Compound; Symmetry; System; Functional; Remark; Result
ScAgZn2; Fm-3m, cubic; -; HSE03; -; "electronic DOS in a window of about ±0.2 eV centered on the Fermi energy 0.339 states/eV per atom; Fermi velocity averaged over the Fermi surface 6.702 10⁵ m/s"
Sc3GaO; Pm-3m, cubic; -; LDA; -; electronic DOS in a window of about ±0.2 eV centered on the Fermi energy 0.541 states/eV per atom
HfPtSi; P6_3mc, hexagonal; -; PBEsol; -; "electronic DOS in a window of about ±0.2 eV centered on the Fermi energy 0.224 states/eV per atom; G_Hill 78.60 GPa; E_VRH 205.4 GPa; elastic constant C11 300.4 GPa; elastic constant C12 158.7 GPa; elastic constant C13 118.0 GPa"
TiPtCu2; I4/mmm, tetragonal; -; SCAN; -; "electronic DOS in a window of about ±0.2 eV centered on the Fermi energy 0.610 states/eV per atom; Fermi velocity averaged over the Fermi surface 3.443 10⁵ m/s"
Ta2Au2In; I4/mmm, tetragonal; fixed Ta2Rh2In cell; r2SCAN; -; "electronic DOS in a window of about ±0.2 eV centered on the Fermi energy 0.915 states/eV per atom; polarization-averaged intraband plasma energy 5.073 eV; basal-plane Drude plasma energy ħω_p 5.552 eV; bare c-axis plasma frequency ω_p,c 3.946 eV; bulk resistivity × MFP, directional mean 9.355 10⁻¹⁶ Ω m²; in-plane ρλ product 7.748 10⁻¹⁶ Ω m²"
ZrW2Mo5; I4/mmm, tetragonal; -; mBEEF; -; electronic DOS in a window of about ±0.2 eV centered on the Fermi energy 0.516 states/eV per atom
TiNbAu; P4/nmm, tetragonal; -; PBEsol+SOC; -; electronic DOS in a window of about ±0.2 eV centered on the Fermi energy 0.934 states/eV per atom
MgYPdRh; F-43m, cubic; -; PBEsol; doubtful: the average over energy may be far from the value at the Fermi level itself, and can even change the other way; electronic DOS in a window of about ±0.2 eV centered on the Fermi energy 0.479 states/eV per atom
omega-phase columbium; -; uniaxial strain ∥ [1-100]: -1.5%; rMS-RPBEl; -; "electronic DOS in a window of about ±0.2 eV centered on the Fermi energy 0.960 states/eV per atom; Fermi velocity averaged over the Fermi surface 4.434 10⁵ m/s; strain energy E_s 2.497 meV per atom; axial stress under uniaxial loading (tensile positive) -2.596 GPa"
TiMo2Al; F-43m, cubic; -; MS1; -; "electronic DOS in a window of about ±0.2 eV centered on the Fermi energy 1.017 states/eV per atom; Fermi velocity averaged over the Fermi surface 2.541 10⁵ m/s"
NbNi2; Immm; -; AM05; -; "electronic DOS in a window of about ±0.2 eV centered on the Fermi energy 0.740 states/eV per atom; Fermi velocity averaged over the Fermi surface 3.773 10⁵ m/s"
NiAuBi3; P2_1/m, monoclinic; -; optB86b-vdW; -; electronic DOS in a window of about ±0.2 eV centered on the Fermi energy 0.455 states/eV per atom
AuPt3; Pmmm, orthorhombic; fixed RhPt3 cell; HSE06; -; "electronic DOS in a window of about ±0.2 eV centered on the Fermi energy 0.891 states/eV per atom; Fermi velocity averaged over the Fermi surface 4.443 10⁵ m/s"
WRu2Si; P4/mmm, tetragonal; -; LDA; -; "electronic DOS in a window of about ±0.2 eV centered on the Fermi energy 0.582 states/eV per atom; Fermi velocity averaged over the Fermi surface 5.236 10⁵ m/s"
MgTaRh2; Fm-3m, cubic; -; SG4; -; "electronic DOS in a window of about ±0.2 eV centered on the Fermi energy 0.748 states/eV per atom; Fermi velocity averaged over the Fermi surface 3.111 10⁵ m/s"
Sc2Pd2CuAu; Amm2; on the lattice of Sc2Pd2AgAu; PBEsol; -; electronic DOS in a window of about ±0.2 eV centered on the Fermi energy 0.609 states/eV per atom